Calculated properties

We ran harmonic transition-state theory on rev-vdW-DF2 on the reaction HCHO* → HCO* + H* on Rh(111) precovered with 1.9 acac per nm² (1.57 nm² cell, acac: acetylacetonate) (remark: this method missed its lab check on clean surfaces' barriers; any barrier to entering the layer is left out) and found that its common logarithm of the reaction probability per surface collision from the gas phase at 300 °C, layer blocking not included is 0.0.
We ran harmonic transition-state theory on rev-vdW-DF2 on the dissociation of adsorbed CH$_{3}$CH$_{2}$OH into adsorbed CH$_{3}$CH$_{2}$O and H on Ir(111) at an EtCp precoverage of 1.9 nm⁻² (1.61 nm² surface supercell) (remark: this method missed its lab check on clean surfaces' barriers; any barrier to entering the layer is left out) and found that its common logarithm of the reaction probability per surface collision from the gas phase at 300 °C, layer blocking not included is -3.3.
When the reaction Ru(dmbd)(CO)3* → Ru(CH3C(CH)C(CH2)CH3)(CO)3* + H* on Ru(0001) precovered with 7.5 CO per nm² (1.59 nm² cell, dmbd: 2,3-dimethylbutadiene) is calculated with harmonic transition-state theory on RPBE//rev-vdW-DF2 (remark: the barrier may be too high, as the path starts above the reactants' lowest state; only an estimate, as no saddle converged; may be too fast, as any rise to the separated fragments isn't counted), the common logarithm of the reaction probability per surface collision from the gas phase at 300 °C, layer blocking not included is -26.9.
We ran harmonic transition-state theory on optB88-vdW//rev-vdW-DF2 on O abstraction from N$_{2}$O* forming N$_{2}$* and O* on Mo(110) functionalized with 2.3 acac per nm² (1.75 nm² cell, acac: acetylacetonate) (remark: the same calculation in rev-vdW-DF2 missed its lab check on clean surfaces' barriers; the layer has a lower arrangement that the search missed; the layer rearranges into a higher form than its reference, and a lower one may exist) and found that its common logarithm of the reaction probability per surface collision from the gas phase at 300 °C, layer blocking not included is 0.0.
We ran harmonic transition-state theory on rev-vdW-DF2 on SiH$_{3}$CH$_{3}$* → SiH$_{2}$CH$_{3}$* + H* on F-precovered, Si-terminated tetragonal WSi$_{2}$(112) (16.9 F/nm²) (1.24 nm² surface supercell) (remark: this method missed its lab check on clean surfaces' barriers; the layer has a lower arrangement that the search missed; the surface itself rearranges; counts from the reactant's rearranged layer; the top may be too high, as its layer is in a higher form than the reactant's; may include a further rebuilding of the surface) and found that its common logarithm of the reaction probability per surface collision from the gas phase at 300 °C, layer blocking not included is -17.4.
We ran harmonic transition-state theory on rev-vdW-DF2 on H transfer to the surface (Si$_{3}$H$_{8}$* → SiH$_{3}$SiH$_{2}$SiH$_{2}$* + H*) on the Si-terminated TaSi$_{2}$(10-12) slab with a preadsorbed F layer of 15.7 atoms nm⁻² (1.53 nm² surface supercell) (remark: this method missed its lab check on clean surfaces' barriers; the layer has a lower arrangement that the search missed; the surface itself rearranges; counts from the reactant's rearranged layer; the search may have missed a lower arrangement of the layer; may include a further rebuilding of the surface) and found that its common logarithm of the reaction probability per surface collision from the gas phase at 300 °C, layer blocking not included is -8.6.
We ran harmonic transition-state theory on RPBE//rev-vdW-DF2 on the surface reaction Al(CH$_{3}$)$_{2}$Cl* → Al(CH$_{3}$)$_{2}$* + Cl* over Al-terminated RuAl(100) with a preadsorbed cyclopentadienyl density of 3.1 per nm² (1.61 nm² surface supercell) (remark: the barrier may be far too high, as the top wasn't joined to the reactant; any barrier to entering the layer is left out; no saddle, as the path falls straight to the products; may be too fast, as any rise to the separated fragments isn't counted) and found that its common logarithm of the reaction probability per surface collision from the gas phase at 300 °C, layer blocking not included is -20.7.
When the reaction MoCl5* → MoCl4* + Cl* on Si-terminated Mo3Si(110) precovered with 14.8 H per nm² (1.35 nm² cell) is calculated with harmonic transition-state theory on r2SCAN+rVV10//rev-vdW-DF2 (remark: the same calculation in rev-vdW-DF2 missed its lab check on clean surfaces' barriers; the layer rearranges into a higher form than its reference, and a lower one may exist; a lower path, on which other bonds change too, may exist; any barrier to entering the layer is left out; may be too fast, as any rise to the separated fragments isn't counted), the common logarithm of the reaction probability per surface collision from the gas phase at 300 °C, layer blocking not included is 0.0.
We ran harmonic transition-state theory on optB88-vdW//rev-vdW-DF2 on the reaction SiH3N(CH3)2* → SiH2N(CH3)2* + H* on Si-terminated NbSi2(10-12) precovered with 13.7 Si per nm² (1.53 nm² cell) (remark: the same calculation in rev-vdW-DF2 missed its lab check on clean surfaces' barriers; the layer has a lower arrangement that the search missed; the barrier may be too high, as the path starts above the reactants' lowest state; may be too fast, as any rise to the separated fragments isn't counted) and found that its log10 of the reactive sticking probability at 300 °C is -4.8.
When the reaction HI* → H* + I* on Si-terminated NiSi2(111) precovered with 6.9 I per nm² (1.15 nm² cell) is calculated with harmonic transition-state theory on rev-vdW-DF2 (remark: this method missed its lab check on clean surfaces' barriers; any barrier to entering the layer is left out), the common logarithm of the reaction probability per surface collision from the gas phase at 300 °C, layer blocking not included is -3.8.
We ran harmonic transition-state theory on rev-vdW-DF2 on the dissociation step Ni(CH$_{2}$CHCH$_{2}$)$_{2}$(ad) → Ni(CH$_{2}$CHCH$_{2}$)(ad) + CH$_{2}$CHCH$_{2}$(ad) on Al/Ni-terminated NiAl(110) precovered with 22.4 × 10¹⁴ Ni atoms/cm² (0.94 nm² surface supercell) (remark: this method missed its lab check on clean surfaces' barriers; the barrier may be too high, as the path starts above the reactants' lowest state; the saddle has no imaginary mode on a rigid slab; the surface itself rearranges; the layer rearranges into a higher form than its reference, and a lower one may exist; the saddle is mainly another motion than the bond's breaking; may be too fast, as any rise to the separated fragments isn't counted) and found that its log10 of the reactive sticking probability at 300 °C is 0.0.
When the reaction Co(tmeda)Cl2* → Co(tmeda)Cl* + Cl* on Co/Si-terminated CoSi(100) precovered with 5.1 CH3 per nm² (1.56 nm² cell, tmeda: tetramethylethylenediamine) is calculated with harmonic transition-state theory on RPBE//rev-vdW-DF2 (remark: the barrier may be too high, as the path starts above the reactants' lowest state; may be too fast, as any rise to the separated fragments isn't counted), the common logarithm of the reaction probability per surface collision from the gas phase at 300 °C, layer blocking not included is -21.9.
When the reaction AlI3* → AlI2* + I* on Al-terminated θ-CuAl2(001) precovered with 3.8 (Cp) per nm² (1.83 nm² cell) is calculated with harmonic transition-state theory on rev-vdW-DF2 (remark: this method missed its lab check on clean surfaces' barriers; the search may have missed a lower arrangement of the layer; no saddle, and the path may rise further; may be too fast, as any rise to the separated fragments isn't counted), the common logarithm of the reaction probability per surface collision from the gas phase at 300 °C, layer blocking not included is -8.5.
We ran harmonic transition-state theory on optB88-vdW//rev-vdW-DF2 on SiI$_{3}$N(CH$_{3}$)$_{2}$* dissociation into N(CH$_{3}$)$_{2}$* + SiI$_{3}$* on the silicon-terminated (210) surface of HfSi (b < c < a setting) (remark: the same calculation in rev-vdW-DF2 missed its lab check on barriers; it probably has a faster way to split; only an estimate, as no saddle converged) and found that its log10 of the reactive sticking probability at 300 °C is 0.0.
We ran harmonic transition-state theory on RPBE//rev-vdW-DF2 on SiH$_{3}$CH$_{3}$* splitting into CH$_{3}$* and SiH$_{3}$* on the (111) facet of C54-TiSi$_{2}$, Si-terminated, with 17.6 Ti per nm² preadsorbed (1.36 nm² surface supercell) (remark: the barrier may be far too high, as the path may not begin at the reactant's lowest pose; the program warned about an electronic state; the path may rise further; only an estimate, as no saddle converged; further bonds break past the saddle) and found that its log10 of the reactive sticking probability at 300 °C is -3.8.